DFT results

compound  system  theory  effective coordination number of In  mean bond length of In [Å]  effective coordination number of Zr  mean bond length of Zr [Å]  effective coordination number of O  mean bond length of O [Å]
polar orthorhombic ZrO$_2$ (space group 29) with cation-site In at 6.25% and compensating O vacancies on 1.56% of the O sublattice  clamped to the polar phase's (001) plane at 0% biaxial strain, in its own lowest orientation, one quasi-random Zr30In2O63 cell  r2SCAN+rVV10  6.2  2.185  6.7  2.144  3.4  2.145